First-principles data

With DFT (r2SCAN), we obtain for Al₂ZrHf in P4/mmm, no. 123 a reflectivity for light of wavelength 450 nm of 47 %, a reflectivity for light of wavelength 550 nm of 48 %, a reflectivity for light of wavelength 633 nm of 49 % and a reflectivity for light of wavelength 650 nm of 50 %. With r²SCAN+rVV10, we obtain for C8H7CuF3N4O4S in Cc an electron effective mass for density of states calculations of 7.1 m₀, a Nc at 300 K of 4.7e+20 cm⁻³, an E(next same-spin CB) − E(lowest CB) of 1.13 eV, a hole mass of 29 m₀, a DOS effective mass m*_DOS (holes) of 14 m₀ and a 300 K effective density of valence-band states NV of 1.3e+21 cm⁻³. Calculations on MnNiMg₁₄O₁₆ in P4/mmm, no. 123 with r²SCAN+U shifted to the HSE06 gap yield a no(589 nm) of 1.74 and a refractive index at 589 nm for light polarized along c of 1.76. With r²SCAN+rVV10, we obtain for Pb₅CaTe₆ in C2/m, no. 12 a minimum calcium–tellurium bond distance d_min of 3.19 Å and a minimum lead–tellurium bond distance d_min of 3.23 Å. Calculations on AcHIBr in R3m, no. 160 with r²SCAN+SOC yield a spin splitting ΔEVB of 320 meV, a spin-splitting energy ΔE (CB) of 1 meV and a k-linear conduction-band spin-splitting coefficient of 0.07 eV Å. Calculations on Al₄Sc₂Ba₆O₁₅ in P2/c, no. 13 with DFT (r2SCAN) yield an effective mass of holes at 8° to the ab-plane normal of 2.4 m₀, a hole effective mass at 8 degrees from the crystallographic a direction of 2.6 m₀ and an effective mass of holes in the b direction of 12 m₀. With DFT (r2SCAN), we obtain for Ni₃MnSr₂As₄ in P4̄m2, no. 115 a resistivity–mean free path product along the worst axis of 51.1 ×10⁻¹⁶ Ω m² and a transport spin polarization of 30 %. With r²SCAN+rVV10 shifted to the HSE06 gap, we obtain for C₁₀H₁₀MnN₈O₆ in P1̄, no. 2 an index of refraction at 49° to the a-axis for a wavelength of 589 nm of 1.45, a refractive index (589 nm, 46° from c) of 1.81 and a n(589 nm) at 27° from the b axis of 1.94. With DFT (r2SCAN), we obtain for TiHfSi₂ in Pmc2₁, no. 26 an ωp of 2.57 eV, an rms band velocity at the Fermi level of 4.29 ×10⁵ m/s, a λ × ρ0 of 32.8 ×10⁻¹⁶ Ω m², a min. plasma freq. of 2.49 eV, an ωp,max of 2.63 eV and a ρ × λ (best axis) of 30.5 ×10⁻¹⁶ Ω m². With DFT (r2SCAN), we obtain for Sr4Th3ZrN8 in R-3m a distance to the convex hull of 38 meV atom⁻¹, a cohesive energy (E_coh) of 5.82 eV/atom, a theoretical density of 7.48 g cm⁻³ and an E_form (SOC) of -1.507 eV/atom. With DFT (r2SCAN), we obtain for Mo3OsBe8 in P3m1 a N(EF) of 0.26 per eV per atom. Calculations on Cd₄EuBa in P6/mmm, no. 191 with DFT (r2SCAN) yield a principal component of the electric field gradient at the barium site of -1.77 ×10²¹ V/m², an asymmetry parameter η of the Ba EFG tensor of 0.34, a magnitude of CQ(Ba) of 10.1 MHz, a highest ν_NQR(Ba) of 5.14 MHz, a principal component of the electric field gradient at the europium site of 9.26 ×10²¹ V/m² and an asymmetry parameter η of the Eu EFG tensor of 0.00.